First-principles data

RhPt3Zn (Cmcm) / DFT-r2SCAN / principal component of the electric field gradient at the rhodium site -1.12 ×10²¹ V/m² / (Vxx − Vyy)/Vzz at the Rh site 0.59
amorphous Al3NO3, N vacancy, mean of the individual site values / DFT-HSE06 (remark: this method missed its lab check in oxides; a learned potential made the glass; only 1 of 6 sites gave a value) / vertical level position in the gap measured from EV, charge change +1 to 0 4.78 eV / energy separation from the vertical +1 → 0 level up to the conduction band edge -0.26 eV
Y4AuTe2S (P2/m) / r2SCAN+rVV10 / principal component of the electric field gradient at the gold site -29.0 ×10²¹ V/m² / (Vxx − Vyy)/Vzz at the Au site 0.73 / magnitude of the Au quadrupole coupling constant 384 MHz / highest ν_NQR(Au) 208 MHz
Sr2LaMg2In2 (R-3m) / DFT-r2SCAN / magnitude of the La quadrupole coupling constant 2.96 MHz / highest ν_NQR(La) 0.635 MHz / principal component of the electric field gradient at the magnesium site 2.22 ×10²¹ V/m² / (Vxx − Vyy)/Vzz at the Mg site 0.00 / magnitude of the Mg quadrupole coupling constant 10.7 MHz / highest ν_NQR(Mg) 3.21 MHz